compound	space group	system	method	substitution energy [eV]
P4N3Cl11	R3, No. 146	substitutional C on the N site (CN), 1 in every 6 substituted	r²SCAN	3.48
Ta3Sn	Pm-3n	V substituting for Ta, 1 in 24	PET-OMAD-S (machine-learned potential)	0.12